Computed values

| Crystal | Case | Theory | Remark | ⟨Z*⟩ of La [e] | ⟨Z*⟩ of Hf [e] | ⟨Z*⟩ of O [e] |
|---|---|---|---|---|---|---|
| tetragonal (P42/nmc) HfO2:La with La at a cation-site fraction of 12.5% and compensating V_O at an O-site fraction of 3.12% | coherent with the (001) plane of the polar phase at +2% biaxial strain, in its own most stable orientation, one SQS supercell (Hf28La4O62) | r2SCAN+rVV10 | the tetragonal cell is distorted, and is tetragonal only on average | 4.21 | 5.15 | -2.60 |